| crystal | symmetry | system | theory | remark | result |
|---|---|---|---|---|---|
| orthorhombic Mo12PtSi3 | Pmmm | - | PBEsol | - | D(E) averaged from about 0.4 eV below to about 0.4 eV above E_F 0.518 states/eV per atom |
| monoclinic Sr6AsP2At3 | C2/m | - | PET-MAD-S 1.6 (machine-learned potential) | - | formation enthalpy -1.63 eV atom⁻¹ |
| δ′-Ti2N | I41/amd | - | HSE06 | - | computed E_gap 0.00 eV |
| orthorhombic Au3In2Bi | Cmcm | - | SevenNet-l3i5 (machine-learned potential) | - | formation enthalpy -0.20 eV atom⁻¹ |
| FePt2Ni | P4mm | neutral Fe vacancy, 32-atom cell | r2SCAN | - | D(E) averaged from about 0.4 eV below to about 0.4 eV above E_F 0.758 states/eV per atom; electron spin polarization in an energy window around E_F -44.91 %; total spin moment per cell 33.47 Bohr magnetons; max. atomic spin moment m_s 3.306 Bohr magnetons |
| Nb5Ru6Pt | Immm | - | PBEsol | - | bulk modulus B_0 261 GPa |
| tetragonal CaLa2In9 | P4/mmm | neutral In vacancy (site 4 of 4), periodic cell with 24 atoms | AM05 | - | D(E) averaged from about 0.4 eV below to about 0.4 eV above E_F 0.553 states/eV per atom |
| trigonal FrRb2Br3 | P-3m1 | (10-10) face, 17.1 Å thick film | SG4 | doubtful: it includes the strain energy of another functional's geometry | surface energy 0.24 J m⁻² |
| tetragonal SrPt2GaAl | I-4m2 | substitutional Au impurity at the Pt site, 1 out of 10 | r2SCAN | - | D(E) averaged from about 0.4 eV below to about 0.4 eV above E_F 0.438 states/eV per atom |
| tetragonal NaBa2O6I | I4/mmm | - | TPSS | - | computed largest spacing between adjacent energy levels near the Fermi level 2.839 eV; computed E_LUMO − E_HOMO 2.839 eV |
| Lu2O2Se | P63/mmc | neutral Lu interstitial, 30-atom cell, from the pure elements | r2SCAN+D3(BJ) | - | defect formation energy 5.31 eV |
| rhombohedral Ru3Rh3Co2 | R-3m | - | SevenNet-l3i5 (machine-learned potential) | - | min. optical phonon freq. at Γ (imag. as negative) 44.71 1/cm |
| monoclinic Zr2Nb2WC5 | Cm | - | HSE06 | - | D(E) averaged from about 0.4 eV below to about 0.4 eV above E_F 0.241 states/eV per atom |
| monoclinic CaAlSiO4F | C2/c | - | HSE06 | - | computed E_gap 7.23 eV |
| hexagonal Sc2CS | P6_3/mmc | (11-20) face, 6.8 Å thick film | N12 | doubtful: it includes the strain energy of another functional's geometry | surface energy 1.54 J m⁻² |
| cubic Laves phase TaCr2 | - | substitutional Au impurity at the Ta site, 1 out of 8 | HSE06 | - | D(E) averaged from about 0.4 eV below to about 0.4 eV above E_F 0.536 states/eV per atom |
| monoclinic Mg2GeSi2O8 | C2/m | neutral Mg vacancy, periodic cell with 26 atoms | HLE17 | - | computed E_LUMO − E_HOMO 1.229 eV |
| tetragonal Pt3Al | I4/mcm | substitutional Bi impurity at the Al site, 1 out of 8 | rMS-RPBEl | - | D(E) averaged from about 0.4 eV below to about 0.4 eV above E_F 0.485 states/eV per atom |
| ZrSe2I2 | - | two-dimensional (2D) nanosheet | HSE06 | - | electron affinity 4.21 eV |
| HfZr4Se7Te3 | P3m1 | - | rVV10 | - | D(E) averaged from about 0.4 eV below to about 0.4 eV above E_F 0.259 states/eV per atom |
| SnSiGe2 | Pmc21 | - | LAK | doubtful: it includes the strain energy of another functional's geometry | formation enthalpy 0.11 eV atom⁻¹ |
| W2MoVTe8 | Pmm2 | - | rVV10 | - | D(E) averaged from about 0.4 eV below to about 0.4 eV above E_F 0.411 states/eV per atom; electron spin polarization in an energy window around E_F -11.66 %; max. atomic spin moment m_s 0.768 Bohr magnetons |
| tetragonal LaB2C2 | P4/mbm | - | PBEsol | - | D(E) averaged from about 0.4 eV below to about 0.4 eV above E_F 0.190 states/eV per atom |
| tetragonal silicon(IV) selenide | P-4m2 | two-dimensional (2D) nanosheet, number of layers: 1 | LDA+SOC | - | computed direct gap E_g,dir 1.383 eV |